Computed values

| crystal | space group | method | theoretical largest energy gap near the Fermi level [eV] | theoretical ε(lowest unoccupied) − ε(highest occupied) [eV] |
|---|---|---|---|---|
| Ba2HfTe4 | P21/m | HISS | 2.531 | 2.531 |